| Crystal | System | Method | Mean O–Ge distance over 2 neighbors of the defect O atom in a 64-site cell with one k-point [Å] | Total spin magnetic moment [μB] |
|---|---|---|---|---|
| germanium | Sb_{Ge}-O_{i} pair, charge state +1, C1 symmetry, experimental lattice parameters | r2SCAN | 1.779 | 0 |